DFT results

crystal; symmetry; case; theory; result
CdO6PdSn2; Cmmm; gap: HSE06, wavelength: 589, thickness: 500; r2SCAN+rVV10 with independent particles and HSE06's gap; "spread in the absorption edge across light polarizations 0.15 eV; optical absorption coefficient α at 589 nm 0.00 per μm; maximum theoretical power conversion efficiency (PCE) of a solar absorber layer 500 nm thick 1.9 %; electronic contribution to the relative permittivity at the independent-particle level 4.53"
Li2TlCa4InO8; I4mm; gap: HSE06, wavelength: 589, thickness: 500; r2SCAN+rVV10 with independent particles and HSE06's gap; "spread in the absorption edge across light polarizations 0.33 eV; optical absorption coefficient α at 589 nm 2.22 per μm; maximum theoretical power conversion efficiency (PCE) of a solar absorber layer 500 nm thick 17.5 %; electronic contribution to the relative permittivity at the independent-particle level 4.45"
Be8InMg7S16; P1; gap: own, wavelength: 589, thickness: 500; r2SCAN with independent particles and r2SCANh's gap; "spread in the absorption edge across light polarizations 0.09 eV; optical absorption coefficient α at 589 nm 2.67 per μm; maximum theoretical power conversion efficiency (PCE) of a solar absorber layer 500 nm thick 21.2 %; electronic contribution to the relative permittivity at the independent-particle level 4.97"
Cd3Hf4Mg5O16; C2; gap: HSE06, wavelength: 589, thickness: 500; r2SCAN+rVV10 with independent particles and HSE06's gap; "spread in the absorption edge across light polarizations 0.03 eV; optical absorption coefficient α at 589 nm 0.00 per μm; maximum theoretical power conversion efficiency (PCE) of a solar absorber layer 500 nm thick 0.0 %; electronic contribution to the relative permittivity at the independent-particle level 3.56; Abbe number (νd) 40.7"